Simulation summary

- a-SiO₂ surface at a free OH coverage of 1.4 per nm², one impact of a neutral 25 eV Ar atom, incidence: normal, impact parameters: 0.34 Å (O, 0.6 Å deep) and 1.46 Å (Si, 1.2 Å deep), slab temperature: 0 K, depth origin: topmost host atom, positive downward: r²SCAN molecular dynamics (remark: the total energy wasn't well conserved; one trajectory, not a mean; a learned potential made the glass) ΔE_pot(t = 49.4 fs) 14.30 eV, ΔE_pot(t = 67.4 fs) 13.90 eV, ΔE_pot(t = 100.4 fs) 12.75 eV, ΔE_pot(t = 148.4 fs) 9.14 eV, ΔE_pot(t = 262.4 fs) 9.02 eV, ΔE_pot(t = 329.9 fs) 7.58 eV
- c-Si, H interstitial defect paired with an O interstitial defect, net charge 0, electron spin 1/2, roughly Cs local symmetry: PBEsol on HSE06 geometries (remark: this charge is never the stable one; probably depends on the cell's size) sum of H atomic spin populations 0.05 electrons, sum of O atomic spin populations 0.01 electrons, sum of Si atomic spin populations 0.94 electrons
- gaseous MoOBr2, name: dibromooxomolybdenum: ωB97M-V//ωB97X-D3(BJ) GS spin multiplicity 3
- ZB GaAs, substitutional Zr on the Ga site, charge state +1, free-carrier scattering neglected, defect concentration 1 × 10²⁰ cm⁻³: r²SCAN + T-matrix and Boltzmann transport (remark: this method missed its lab check on dopants that give free carriers) average phonon-defect relaxation rate 1/τ at 0.5 THz, mass mismatch only 0.0011 ns⁻¹, average phonon-defect relaxation rate 1/τ at 1 THz, mass mismatch only 0.022 ns⁻¹, average phonon-defect relaxation rate 1/τ at 1.5 THz, mass mismatch only 0.20 ns⁻¹, average phonon-defect relaxation rate 1/τ at 2 THz, mass mismatch only 2.0 ns⁻¹, average phonon-defect relaxation rate 1/τ at 3 THz, mass mismatch only 3.0 ns⁻¹, average phonon-defect relaxation rate 1/τ at 4 THz, mass mismatch only 0.55 ns⁻¹
- Ga₂O₃ in the amorphous state, Ga atom (bonded to 4 O at 1.81 to 1.93 Å) (the lower in coupling of 2 such), no defects, quench #2: r²SCAN with semicore states (remark: such values missed their lab check; a learned potential made the glass; the sign means little, as η is near 1) C_Q(⁷¹Ga) -21.9 MHz
- Ta at the symmetric tilt GB in hcp Ru with boundary plane (112̄1) and tilt axis [11̄00], substitutional at Ru site, 1.19 solute atoms/nm²: r²SCAN + Landauer transport (remark: this method missed its lab check on pure metals' clean boundaries; may not be converged) ΔRA relative to the clean boundary 0.061 fΩ m², areal resistance 0.457 fΩ m², ⟨R⟩, average electron reflection probability 41.7 %, Landauer–Büttiker conductance per unit area 0.9127 ×10¹⁵ S/m²
- Ir atom dissolved interstitially in amorphous HfSiO₄, total cell charge 0, mean over cells of the lowest-energy site: DFT-r2SCAN (remark: this method missed its lab check; a learned potential made the glass) first-neighbour distance of the Ir atom 2.02 Å
- NH_ads on molybdenum (110): RPBE//rev-vdW-DF2 (remark: the same calculation in rev-vdW-DF2 missed its lab check) formation energy relative to NH₃(g) and H₂(g) -0.97 eV
- oxidation by aqueous H₂O₂ of the Si–Si bond in silicon modeled as a Si(SiH₃)F₂–SiH₃ cluster, reactants plus 3 explicit H2O, etchant conc. 1 M, multistep oxidative route: ωB97M-V/SMD//B3LYP-D4 (remark: this method missed its lab check) overall free-energy barrier ΔG‡ (25 °C, largest climb from the reactants or any earlier minimum) 64.1 kJ mol⁻¹, decadic logarithm of the Eyring–Polanyi rate per bond in s⁻¹ at 25 °C with etchant at 1 mol dm⁻³ 1.6, log10 of the dilute-limit bimolecular TST rate constant per bond in M⁻¹ s⁻¹ at 25 °C 1.6
- underdense amorphous InGaZnO₄ of density 5.53 g/cm³, Ga atom (with a share of the trapped electrons; neighbours O at 1.80 and 1.89 Å; nearest metal Ga at 2.46 Å; 3.21 Å from the defect) at interstitial H (charge -1; as a hydroxyl; nearest metals Zn at 2.4 Å, Ga at 2.5 Å, In at 2.5 Å, In at 2.8 Å and Ga at 3.2 Å): DFT-r2SCAN (remark: a learned potential made the glass; metals trap two of the electrons, and in HSE06 such forms are almost never as stable as charge +1; includes a lasting rearrangement of the glass) increase in s-electron count within the atomic sphere relative to the same atom without the defect 0.20
- imidazole adsorbed on Si0.5Ge0.5(100)-(2×1), with one H on each dimer atom, molecularly adsorbed at 0.82 per nm²: r²SCAN+rVV10 (remark: one random arrangement of the alloy) Bader charge on the adsorbate (net, positive for electron loss) -0.01 e, shift in the local vacuum level above the surface upon adsorption -0.02 eV
- F on the O site at the 180° ferroelectric domain wall on the (100) plane in tetragonal PbTiO₃, coherently strained on SrTiO₃, defect in the +1 charge state at (0, 0.5, 0.5) of the non-polar reference cell, areal defect density on the wall 1/65 Å⁻²: PBEsol on r²SCAN+rVV10 geometries (remark: not checked against measurements; uncorrected for its images' field, which can attract the wall) binding energy of the defect to the domain wall, positive for attraction 0.078 eV, magnitude of the defect energy difference between the two domains 0.000 eV
- a shorted capacitor of polar (Pca21) Hf0.5Zr0.5O2 (001) between W(110) electrodes, 8 cation planes thick, ordered alloy, bcc W strained to fit the film, abrupt single-domain model, polarization counted from cubic fluorite, with La in place of all the outermost cations and 1/2 O removed for each outermost cation at its top interface, polarized away from the top interface: r²SCAN+rVV10 (remark: not checked against measurements) electron barrier shift ΔΦe at the upper interface (nonstoichiometric minus stoichiometric) 0.64 eV
- Co(acac)3 adsorbed on hydroxylated α-Al2O3(0001), with 15.3 bridging OH per nm², coverage 0.73 per nm², intact: HSE06-D3//r²SCAN+rVV10 (remark: not checked against measurements) adsorption energy (negative if bound) -1.10 eV
- isolated system of one neutral magnesium atom and one neutral rhodium atom, lowest-energy electronic solution found, head-on encounter, energy as ECM: scalar-relativistic LDA (remark: not checked against measurements) r_min(E = 1 eV) 1.726 Å, r_min(E = 3 eV) 1.635 Å, r_min(E = 10 eV) 1.443 Å, r_min(E = 30 eV) 1.222 Å, r_min(E = 100 eV) 0.970 Å, r_min(E = 300 eV) 0.733 Å
- tetragonal BaTiO₃, substitutional W on the Ti site: r²SCAN with HSE06 band edges + a polaron self-interaction correction (remark: the perfect host is probably unstable at 0 K; such peaks were too low in GaN) PL peak position for radiative hole capture by the +1 charge state 2.50 eV
- β-Si₃N₄, substitutional Ti on the Si site, uncharged: r²SCAN + T-matrix (remark: not checked against measurements; this method makes the pure crystal's conductivity far too high) frequency of resonant phonon scattering 5.4 THz
- RuAl (Pm3̄m, No. 221), [001] step on the (110) surface, unreconstructed monolayer-high step on vicinal (430) with 14.7 Å wide terraces, second most favorable edge termination in PBEsol at the midpoint of the chemical potential range, 8-fold Ru as its least coordinated atom, Al-deficient by 0.5 atoms per step repeat compared with bulk plus terraces, at the 8-fold coordinated Ru atom with a 3.09 Å bond cutoff: DFT-PBEsol outward displacement from the bulk position normal to the vicinal surface -0.23 Å, average relative bond-length change Δd/d_bulk -2.2 %, centre of the occupied d band (εd − EF) -1.85 eV
- aqueous cleavage of the Si-O bond of SiF3-OSi(CH3)3 (a cluster model of a silylated oxide or low-k film) by F⁻, associative pathway, 3 additional explicit waters, etchant concentration 1 mol/L: ωB97M-V/C-PCM//B3LYP-D4 (remark: this method missed its lab check) overall free-energy barrier ΔG‡ (25 °C, largest climb from the reactants or any earlier minimum) 48.0 kJ mol⁻¹, decadic logarithm of the Eyring–Polanyi rate per bond in s⁻¹ at 25 °C with etchant at 1 mol dm⁻³ 4.4
- removal of one chlorine atom from an isolated RuClBr molecule to leave RuBr: r²SCAN-D4//ωB97X-D3(BJ) (remark: not checked against measurements) bond dissociation energy D_0 4.14 eV
- gas-phase reaction YH3 + H2O → YH2(OH) + H2: CCSD(T)//PBE0-D3(BJ) (remark: not checked against measurements; the reactants first form a complex; the barrier from the reactants' complex may be much higher) ΔH^‡ at 298 K for one step, referenced to isolated reactants -108.7 kJ mol⁻¹
- w-Al₀.₆₇Sc₀.₃₃N:Y with Y at 16.7% of cation sites, zero stress, one Al₂₄Sc₁₆Y₈N₄₈ special quasirandom structure (SQS): r²SCAN+rVV10 effective coordination number of aluminum 3.9, mean bond distance of Al to its bonded neighbours 1.920 Å, effective coordination number of scandium 4.0, mean bond distance of Sc to its bonded neighbours 2.102 Å, effective coordination number of yttrium 4.1, mean bond distance of Y to its bonded neighbours 2.234 Å
- sinoite (Si₂ON₂), Mo interstitial defect: DFT-r2SCAN (remark: the spin is unsure; a lower state may be missing) number of unpaired spins in charge state -3 1, on-site magnetic moment of Mo in the +3 charge state, integrated over the PAW sphere 2.62 μ_B, on-site magnetic moment of Mo in the +2 charge state, integrated over the PAW sphere 3.36 μ_B, on-site magnetic moment of Mo in the +1 charge state, integrated over the PAW sphere 4.03 μ_B, on-site magnetic moment of Mo in the 0 charge state, integrated over the PAW sphere 1.70 μ_B, on-site magnetic moment of Mo in the -1 charge state, integrated over the PAW sphere 0.92 μ_B
- zinc-blende BP (F-43m), Sb on B's site, charge +1, 1 unpaired electron: DFT-r2SCAN distance between Sb and its nearest P neighbour 2.37 Å, Sb–P stretching force constant for the nearest P atom 14.6 eV/Å², distance from Sb to each of its 2nd to 4th closest P neighbours 2.38 Å, k_stretch(Sb–P) for the 2nd–4th closest P atoms to Sb 13.1 eV/Å²